Calculations on the first transition state in the aqueous cleavage of the Si-H bond of SiH2(OH)-H by HF (3 further explicit waters, etchant at 1 mol/L, associative path; at this point: Si-F forms and 2 H transfers) with ωB97M-V/SMD//B3LYP-D4 yield a Wiberg index of the scissile Si–H bond to the leaving group of 0.90, an IAO-derived charge of the silicon center of 1.04 e, a leaving-hydrogen IAO charge of -0.20 e and a Wiberg bond index of the forming Si–F bond of 0.32.

Calculations on the first transition state in the aqueous cleavage of the Si-H bond of Si(SiH3)3-H (a cluster model of silicon) by HF (2 further explicit waters, etchant at 1 mol/L, associative path; at this point: Si-F forms and 2 H transfers) with ωB97M-V/SMD//B3LYP-D4 yield a Wiberg index of the scissile Si–H bond to the leaving group of 0.87, an IAO-derived charge of the silicon center of 0.42 e, a leaving-hydrogen IAO charge of -0.17 e and a Wiberg bond index of the forming Si–F bond of 0.33.